WC predicts that InGa3N4 in P-43m (remark: doubtful: it includes the strain energy of another functional's geometry) has a ΔE$_{mix}$ vs. F-43m InN and F-43m GaN of 40.55 meV/atom. AM05 gives ordered In$_{0.5}$Ga$_{0.5}$N in P-4m2 a ΔE$_{mix}$ vs. F-43m InN and F-43m GaN of 45.43 meV/atom.